| compound | space group | method | c<sub>44</sub> [GPa] | VRH Poisson's ratio | v<sub>L</sub> (polycrystal) [km s⁻¹] | transverse acoustic velocity v<sub>T</sub> in polycrystalline form [km s⁻¹] | Debye temperature Θ<sub>D</sub> from the average sound velocity [K] |
|---|---|---|---|---|---|---|---|
| tetragonal Cs<sub>2</sub>PbCl<sub>5</sub>Br | I4mm | PET-OMat-S+D3(BJ) (machine-learned potential) | 7.30 | 0.287 | 2.144 | 1.171 | 121.0 |